## reaction CH₃C(CH₂)N* + O* → CH₃C(CH)N* + OH* on the Mo(321) surface
rev-vdW-DF2 results
remark: not checked against measurements
ΔEr (each adsorbed species calculated separately): 0.23 eV

## the reaction RuO3(OH)* → RuO4* + H* on Ru(10-11)
RPBE//rev-vdW-DF2 results
remark: this method puts whole depositions too far uphill; a bond is so stretched that an adsorbate may be little more than its pieces
ΔEr (each adsorbed species calculated separately): -0.17 eV

## methylated amorphous SiO₂ with 2.8 × 10¹⁴ Si-CH₃/cm² and 1.4 × 10¹⁴ OH/cm² (SiOCH model), reaction O-H* + Hf(MeCp)2Me(OMe) → O-Hf(MeCp)2(OMe)* + CH4 (Hf(MeCp)2Me(OMe) = methoxo(methyl)bis(methylcyclopentadienyl)hafnium), in-plane cell area 1.45 nm²
r2SCAN+rVV10 results
remark: not checked against measurements; one patch of a glass that a learned potential made; the slab may have a lower form
adsorbed-product state energy with respect to the isolated reactants: -2.66 eV
ΔE, separated reactants → separated products: -2.48 eV
by-product desorption energy: 0.18 eV